{"formula": "4H-SiC", "case": "C–F complex (C(Si)–Fᵢ), Si(h) site, total magnetization 1 μ_B (q = 0) and 0 μ_B (q = -1), metastable structure at q = -1", "xc": "HISS", "remark": "one charge is never the lowest (negative U); the pair isn't bound at some charges; such values missed their lab check", "full width at half maximum of the emission band at 0 K for hole capture at charge -1 [eV]": 0.58}
{"formula": "HfZrO4", "sg": "Pc", "case": "vacancy of O next to a vacancy of O, on the O site with 2 Hf + 2 Zr neighbours at a mean 2.19 Å and the O site with 2 Hf + 2 Zr neighbours at a mean 2.19 Å, net spin 1 μB at charge -1 and 0 μB at charge -2, in a metastable form at charge -2", "xc": "HISS", "remark": "one charge is never the lowest (negative U); the host also self-traps holes; such values missed their lab check", "full width at half maximum of the emission band at 0 K for hole capture at charge -2 [eV]": 0.44}
{"formula": "diamond cubic Si", "sg": "Fd-3m", "case": "Bi on Si's site next to Te on Si's site, net spin 0 μB at charge +1 and 1 μB at charge 0", "xc": "HSE06", "remark": "it has rearranged away from the named sites; depends on the cell's size; such values missed their lab check", "full width at half maximum of the emission band at 0 K for hole capture at charge 0 [eV]": 0.07}
{"formula": "monoclinic HfO₂", "case": "In–H complex (In(Hf)–Hᵢ), total magnetic moment 1 μB for q = -1 and 0 μB for q = -2, metastable configuration at q = -2", "xc": "DD-r2SCAN", "remark": "one charge is never the lowest (negative U); a lower electronic state was found; the pair isn't bound at some charges; the host also self-traps holes; such values missed their lab check", "full width at half maximum of the emission band at 0 K for hole capture at charge -2 [eV]": 0.49}